{"formula": "phosphosilicate glass (P/Si molar ratio 0.125, simulated as Si₃₂P₄O₇₄)", "case": "reaction P-O + H2 → P-H + H-O of one molecule with one P-O bond, in the product state for a representative 1.55 Å P–O bond, attacked P coordinated by 4 O, leaving O by 1 P and 1 Si at 145° to the bond", "xc": "r2SCAN+rVV10", "remark": "the glass is a bond-switching model", "distance from the attacked P to the leaving O [Å]": 3.23, "distance from the attacked P to the molecule's attacking H [Å]": 1.38, "distance from the molecule's attacking H to the transferred H [Å]": 4.67, "distance from the leaving O to the transferred H [Å]": 0.97}